First-principles data

Calculations on the reaction HfCl4 → HfCl3* + Cl* at a full inhibitor layer of isopropanol (bound by iPrOH + OH* → C3H7O* + H2O; 5.0 per nm²) on amorphous HfO2 with 6.7 OH/nm² (1.19 nm² cell, gas at 10 Pa) with transition-state theory on optB88-vdW//r2SCAN+rVV10 (remark: not checked against measurements; from a constrained structure, not a true saddle; one patch of a glass that a learned potential made; with estimated vibrations) yield a log10 of the surface reaction rate constant relative to the adsorbed state, k in s⁻¹, T = 250 °C of -1.8.